DFT results

* Al1 Nb1 Ni1 Ru1 (I-4m2, no. 119): GGA-PBEsol (remark: without LO-TO splitting) highest zone-center phonon frequency 340 cm-1
* Al1 Y1 (Cmcm, no. 63): GGA-PBEsol (remark: without LO-TO splitting) highest zone-center phonon frequency 319 cm-1